Calculated properties

| Formula | Space group | Case | Functional | Remark | Result |
|---|---|---|---|---|---|
| BaSrCuO3 | C2/m | - | r2SCAN | - | energy separation to the next valence band of the same spin 0.00 eV |
| ordered Sr0.75Ca0.25Zn2 | R3m | - | r2SCAN | - | intensity reflection coefficient at 450 nm 66 %; intensity reflection coefficient at 550 nm 66 %; intensity reflection coefficient at 633 nm 81 %; intensity reflection coefficient at 650 nm 81 % |
| CdVSbO6 | P-31c | - | r2SCAN | - | m*_DOS (electrons) 2.7 m0; N_C (300 K) 1.1e+20 per cm³; splitting between the lowest and second-lowest conduction bands 0.00 eV; hole effective mass 2.5 m0; valence band DOS mass 5.8 m0; N_V (300 K) 3.5e+20 per cm³ |
| LaCuMgTe3 | P2_1/m | - | r²SCAN+rVV10 | - | formation enthalpy -1.13 eV atom⁻¹ |
| ScFe5Ga7 | Imm2 | - | r2SCAN | - | magnetization 0.71 T; P(E_F) -20 % |
| YSc2Ag | P4mm | - | r2SCAN | - | yttrium electric field gradient (V_zz) -3.20 ×10²¹ V/m²; η of the EFG at Y 0.00; silver electric field gradient (V_zz) -4.26 ×10²¹ V/m²; η of the EFG at Ag 0.00 |
| Ca2Pd3Cu | R-3m | - | r2SCAN | - | magnitude of C_Q(Pd) 198 MHz; position of the highest-frequency peak in the palladium NQR spectrum 56.9 MHz; copper electric field gradient (V_zz) -5.13 ×10²¹ V/m²; η of the EFG at Cu 0.00; magnitude of C_Q(Cu) 27.3 MHz; position of the highest-frequency peak in the copper NQR spectrum 13.6 MHz |
| Mg2Au4Zn | C2/m | - | r2SCAN | - | interband part of Im ε(ω) at a photon energy of 0.5 eV 92; interband part of Im ε(ω) at a photon energy of 0.75 eV 53; interband part of Im ε(ω) at a photon energy of 1 eV 33; interband part of Im ε(ω) at a photon energy of 1.25 eV 28; interband part of Im ε(ω) at a photon energy of 1.5 eV 21; interband part of Im ε(ω) at a photon energy of 2 eV 11 |
| Zr3Rh2Sn3 | P-62m | - | r2SCAN | - | mean Bader effective charge Q_B of Zr 1.53 e; mean Bader effective charge Q_B of Rh -1.49 e; mean Bader effective charge Q_B of Sn -0.53 e |
| USnTe | P4/nmm | - | r²SCAN+rVV10 | - | intensity reflection coefficient at 450 nm 36 %; intensity reflection coefficient at 550 nm 34 %; intensity reflection coefficient at 633 nm 40 %; intensity reflection coefficient at 650 nm 42 % |
| HfNiIrSn | F-43m | - | r2SCAN | - | unscreened plasma energy of the conduction electrons 4.08 eV; ħω of the lowest plasmon 19.08 eV; solar-weighted absorptance of an optically thick sample 52 %; light transmittance τ_v of a 10 nm layer 30 %; average interband ε₂ between 800 and 2500 nm 18 |
| SrPt6Al12 | R-3m | - | r2SCAN | - | real permittivity ε′ at 633 nm 8.1; imaginary permittivity ε″ at 633 nm 25 |
| Y3BiSb2 | P-3m1 | 121Sb Mössbauer spectrum | r²SCAN+rVV10 | - | isomer shift (IS) at the Sb site relative to InSb 1.49 mm/s; Sb quadrupole interaction eQV_zz 0.12 mm/s; antimony electric field gradient (V_zz) -0.27 ×10²¹ V/m²; η of the EFG at Sb 0.00 |
| Pt2RhGa | P4/mmm | - | r2SCAN | - | formation enthalpy -0.42 eV atom⁻¹ |
| Na2CePrSe4 | P2/m | - | HSE06 | 4f levels left out | computed minimum direct band gap 2.69 eV |
| Sc2Hf3NbN6 | C2/m | - | r2SCAN | - | D(E_F) 0.24 per eV per atom |